Formula  Symmetry  Functional  Color coordinate L*  CIE 1976 a* coordinate  CIE b*  Colour coordinate C* (CIELAB)
Ni2NpSi2  I4/mmm, tetragonal  DFT (r2SCAN)  72  2  4  4
CuPtSr2  Amm2, orthorhombic  DFT (r2SCAN)  73  0.00  5  5